DFT results

Σ3 (112)[1-10] symmetric tilt grain boundary in CsCl-type NiAl, loaded normal to the GB at 0 K, lateral dimensions fixed, 44-site bicrystal, minimum width 4.0 Å, GB spacing 13 Å, 450 eV cutoff, strain relative to the clean bicrystal length, tension positive
functional: PBEsol
normal stress (at 14.25% strain): 23.5 GPa
normal stress (at 15% strain): 21.3 GPa

Σ51 (117)[1-10] symmetric tilt grain boundary in fcc Cu, loaded normal to the GB at 0 K, lateral dimensions fixed, 48-site bicrystal, minimum width 2.5 Å, GB spacing 12 Å, 450 eV cutoff, strain relative to the clean bicrystal length, tension positive
functional: RPBE
normal stress (at 0% strain): -0.4 GPa
normal stress (at 3% strain): 3.7 GPa
normal stress (at 6% strain): 7.2 GPa
normal stress (at 9% strain): 10.1 GPa
normal stress (at 12% strain): 12.5 GPa
normal stress (at 15% strain): 12.7 GPa